{"formula": "P-3m1 SnSe2(0001) on a P-3m1 La2O3(0001) substrate", "xc": "r2SCAN+rVV10 with HSE06 band edges", "valence band offset Ev(SnSe2) − Ev(La2O3) [eV]": -0.195, "conduction band offset Ec(SnSe2) − Ec(La2O3) [eV]": -4.20}